Simulation summary

DFT (PBE) run on HfTaSi (space group Amm2), (010) surface, 3.5 Å film finished: D(E) averaged from about 0.2 eV below to about 0.2 eV above E_F = 0.979 states/eV per atom
DFT (PBEsol) run on Al₂CoCu (space group P4/mmm, no. 123) finished: D(E) averaged from about 0.2 eV below to about 0.2 eV above E_F = 0.445 states/eV per atom, average Fermi velocity = 4.904 10⁵ m/s, spin polarization P close to the Fermi level = 1.93 %, largest local spin magnetic moment μ_spin = 0.364 Bohr magnetons
DFT-LDA run on MnP-type GeNi finished: D(E) averaged from about 0.2 eV below to about 0.2 eV above E_F = 0.277 states/eV per atom
DFT (PBEsol) run on Ag₂Al₅(112̄0) surface (space group R3̄m, no. 166), 7.2 Å thick finished: D(E) averaged from about 0.2 eV below to about 0.2 eV above E_F = 0.348 states/eV per atom